Computed values

zirconium diphosphide (ZrP2) (space group Pnma), r2SCAN-optimized geometry with lattice parameters b < a < c; LAK; mean Fermi velocity vF 5.34 ×10⁵ m/s
YIrGe2 (space group Immm), r2SCAN structure, axes a < b < c; r²SCAN + spin-orbit coupling; mean Fermi velocity vF 5.01 ×10⁵ m/s
pentamagnesium digallide (Mg5Ga2) (space group Ibam), at the r2SCAN equilibrium geometry, lattice constants ordered c < a < b; LAK; mean Fermi velocity vF 8.65 ×10⁵ m/s
LaAlGe (space group I41md), r2SCAN structure; HSE (remark: its Fermi surface is small, so slight doping could change this greatly; this method found a gap on its coarse mesh, which may be false); mean Fermi velocity vF 5.43 ×10⁵ m/s